Calculated properties

Compound; Space group; Case; Functional; Result
TiBrCl; P4/nmm, tetragonal; (100)-oriented surface, 8.8 Å film; SevenNet-l3i5 (machine-learned potential); surface energy γ -0.3 J m⁻²
Si2GeP3; -; 2D sheet; PBEsol; E_vac − E_CBM 4.1 eV